Calculated properties

1. Pb10O4(BO3)3I3 (space group Cc): r2SCAN effective mass of holes in the b direction 3.6 m0, hole effective mass along [100] 8.0 m0, effective mass of holes along c* 47 m0
2. ordered Rb₁.₅K₀.₅ZnSn (space group Pm, no. 6): r2SCAN effective mass of holes in a direction inclined at 15° to [101̄] 0.83 m0, effective mass of holes in the b direction 1.1 m0, effective mass of holes in a direction inclined at 17° to [101] 3.7 m0
3. CsNp₃O₉ (space group P6/mmm, no. 191): r2SCAN effective hole mass parallel to the ab plane 16 m0, hole effective mass along the c axis 25 m0
4. Mn₃CrO₈ (space group P6₃mc, no. 186): r2SCAN+U effective hole mass parallel to the ab plane 5.2 m0, hole effective mass along the c axis 5.6 m0
5. AgGaGeSe₄ (space group I4̄, no. 82): r2SCAN+rVV10 effective hole mass parallel to the ab plane 1.4 m0, hole effective mass along the c axis 2.0 m0
6. La₂CuFeO₆ (space group C2/m, no. 12): r2SCAN+U hole eff. mass (3° from c) 0.32 m0, effective mass of holes in the b direction 0.38 m0, mh* (3° from a*) 8.7 m0
7. CuZnGaSe₃ (space group Cm, no. 8): r2SCAN effective mass of holes in the b direction 0.24 m0, hole effective mass along the c axis 1.3 m0
8. YAuTe₂ (space group R3m, no. 160): r2SCAN+rVV10 effective hole mass parallel to the ab plane 0.57 m0, hole effective mass along the c axis 0.30 m0
9. Mg₃MnO₄ (space group I4/mmm, no. 139): r2SCAN+U effective hole mass parallel to the ab plane 1.5 m0
10. LiSn₂BrCl₄ (space group C2/m, no. 12): r2SCAN+rVV10 effective mass of holes in the b direction 0.91 m0, mh* (10° from a*) 1.3 m0, hole eff. mass (10° from c) 8.3 m0
11. TlSbBr₄ (space group C2/c, no. 15): r2SCAN+rVV10 mh* (10° from a*) 0.69 m0, hole eff. mass (10° from c) 1.9 m0, effective mass of holes in the b direction 5.8 m0
12. Co(VO)₂(PO₄)₂ (space group P2₁/c, no. 14): r2SCAN+U effective mass of holes in the b direction 6.0 m0